First-principles data

## BaAl2Se4 [I-4]
r²SCAN+rVV10 results
bulk modulus B: 31 GPa

## La$_{5}$Ni$_{3}$Ga$_{2}$Si$_{3}$BrF [R3m]
r²SCAN+rVV10, with faces that a learned potential relaxed and DFT didn't results
energy of formation of a 5 nm nanocrystal based on surface slabs optimised with an ML potential instead of DFT: -1.052 eV per atom

## CsBa$_{2}$PCl$_{2}$ [P6$_{3}$/mmc]
HSE06 results
calculated smallest direct gap: 2.05 eV
calculated band-gap energy (incl. SOC): 2.03 eV

## LaTa$_{2}$Ru$_{3}$ intermetallic [I4/mmm]
r²SCAN results
formation energy from the elements: -0.38 eV per atom

## ThCr2Si2-type NdCo2Si2(1 0 3) surface, non-spin-polarized
r²SCAN results
work function: 3.86 eV

## thorium osmium antimonide ThOs$_{4}$Sb$_{12}$ [Im-3]
r²SCAN+rVV10 results
bulk modulus B: 118 GPa

## ScTiAsP [P4/nmm]
r²SCAN+rVV10 results
volume per atom: 17.8 Å3/atom

## wolframite-type scandium tantalate [P2/c]
HSE06 results
calculated smallest direct gap: 5.83 eV

## calcium magnesium phosphide CaMg$_{2}$P$_{2}$ [P-3m1]
HSE06 results
volume per atom: 21.5 Å3/atom

## calcium lutetium copper sulfide CaLuCuS$_{3}$ [Pnma], (101) slab
r²SCAN results
ionization potential: 4.83 eV

## BaMgAl intermetallic [P4/nmm]
r²SCAN results
volume per atom: 32.6 Å3/atom

## zirconium titanium nitride ZrTi$_{2}$N [Cmmm], (100) slab
r²SCAN results
specific surface energy: 1.97 J m⁻²

## Ca2MgHg3O6 [P63/mcm]
HSE06 results
calculated band-gap energy: 3.59 eV

## Sc$_{4}$SbO$_{4}$(AsO$_{4}$)$_{3}$ [P-4m2]
r²SCAN results
bulk modulus B: 160 GPa

## iron ruthenium iridium germanide FeRuIrGe [F-43m]
r²SCAN results
largest local moment: 3.34 μB
saturation magnetisation μ_0M_s: 0.99 T
unsigned degree of spin polarisation at E$_{F}$: 62 %
energy of the lowest non-ferromagnetic order relative to the ferromagnetic state: 112 meV per magnetic atom

## barium chromium oxide Ba$_{3}$CrO$_{5}$ [P4/mmm]
GGA-PBEsol results
formation energy from the elements: -2.55 eV per atom

## Be$_{2}$TeSe [R3m]
HSE06+D3 results
calculated smallest direct gap: 3.41 eV
calculated band-gap energy (incl. SOC): 2.04 eV
mass density: 4.96 g/cm³
decomposition energy (negative if stable): 48 meV/atom

## In32Sn8GeS31 [R3]
HSEsol results
net magnetization: 0.00 μ_B/atom

## radium calcium tungsten oxide RaCa$_{7}$W$_{8}$O$_{32}$ [C2]
r²SCANh results
calculated band-gap energy: 5.55 eV

## wurtzite beryllium telluride [P6$_{3}$mc]
r²SCANh results
calculated smallest direct gap: 3.70 eV
mass density: 5.03 g/cm³
decomposition energy (negative if stable): 6 meV/atom
expt.: BeTe (F-43m): density = 5.09 g/cm³; BeTe (zinc blende, F-43m): smallest direct gap = 4.1 eV (300 K, optical reflection)

## Ta$_{8}$Nb$_{8}$InSe$_{6}$S [P4mm]
optB88-vdW results
net magnetization: 0.00 μ_B/atom

## strontium aluminum tin oxide Sr$_{8}$Al$_{12}$SnO$_{24}$ [Pm-3m]
r²SCAN results
volume per atom: 18.9 Å3/atom

## CsTaW$_{3}$Te$_{2}$S$_{6}$ [P6$_{3}$/mmc]
r²SCAN+rVV10 results
formation energy from the elements: -0.92 eV per atom

## Y$_{11}$ThTa$_{3}$TcO$_{28}$ [P2]
r²SCAN results
net magnetization: 0.00 μ_B/atom